Within r2SCAN+rVV10, InBN2 (Amm2) is found to have an electron effective mass of 0.25 electron masses.
Within PBE, Pb2ZrTiO6 (P4mm) (+1% uniaxial strain along [100]) is found to have a lattice constant c of 8.755 Å, a density of 7.599 g/cm³, a mean distance to the nearest neighbour of 2.073 Å, a shortest distance from Zr to its first shell of neighbours of 1.955 Å, a longest distance from Zr to its first shell of neighbours of 2.085 Å and a mean transverse strain of -0.770 %.
Cs2PbZnBr6 (Pmm2) (at p = 3 GPa) was studied in r2SCAN, where its calculated smallest direct gap equals 2.199 eV.
BaSrZrSnO6 (F-43m) (-2% biaxial strain in the (001) plane) was studied in LDA, where its calculated band gap equals 4.73 eV.
Pt10Tl2AsP (Pmmm) (uniaxial strain ∥ [100]: -0.8%) was studied in PBEsol, where its volume equals 16.1 Å³ per atom.
Within PBE, Li2NbOsS6 (R-3) (at p = 2 GPa) is found to have a calculated band gap of 0.00 eV.
O1-NiO2 (P-3m1) (+1.5% biaxial strain in the (0001) plane) was studied in PBE+D3(BJ), where its lowest optical phonon at the zone centre (negative if imaginary) equals 470.7 cm⁻¹.
BaPbSn2O6 (Amm2) was studied in r2SCAN, where its electron effective mass equals 0.25 electron masses.